| Compound | Case | Theory | Remark | Change in adsorption energy relative to the clean surface (positive = weaker binding) [eV] |
|---|---|---|---|---|
| Al adatom on Rh(211) precovered with 5.6 Al atoms per nm² | 1.78 nm² cell | r2SCAN+rVV10//rev-vdW-DF2 | the same calculation in rev-vdW-DF2 missed its lab check on clean surfaces; the slab's lower magnetic state isn't used; the clean surface's cell may differ in width | 0.76 |
| CHOH adsorbed on Mo(110) precovered with 2.3 acac per nm² | 1.75 nm² cell, acac: acetylacetonate | r2SCAN+rVV10//rev-vdW-DF2 | the same calculation in rev-vdW-DF2 missed its lab check on clean surfaces; an adsorbed state may be short-lived; the layer has a lower arrangement that the search missed; the clean surface's cell may differ in width | 0.13 |